First-principles data

Compound & Space group & Method & Enthalpy of formation [eV per atom] \\
\hline
AsCsTe3Zn & P2_1/m, #11 & r²SCAN+rVV10 & -0.54 \\
GaMg5Zn4 & P4/mmm, #123 & DFT (r2SCAN) & -0.08 \\
F4Mo & P4_2/mnm, #136 & r²SCAN+U+rVV10 & -2.65 \\
Al12MgY4 & Im-3m, #229 & DFT (r2SCAN) & -0.38 \\
BIr4Mg8 & Fd-3m, #227 & DFT (r2SCAN) & -0.42 \\
Sc5PdCu4 & P4/mmm & DFT (r2SCAN) & -0.40 \\
ordered KMg0.5Hg0.5I3 & P1, #1 & r²SCAN+rVV10 & -1.10 \\
In3O8Rb3Sn & R-3m, #166 & DFT (r2SCAN) & -1.80 \\
F5LiSe & Cc, #9 & DFT (r2SCAN) & -2.18 \\
AuPtSe4 & C2/m, #12 & r²SCAN+rVV10 & -0.20 \\
F6HgLiTl & P-31c, #163 & DFT (r2SCAN) & -2.11 \\
In2Mg3Sn & Cmmm, #65 & DFT (r2SCAN) & -0.09 \\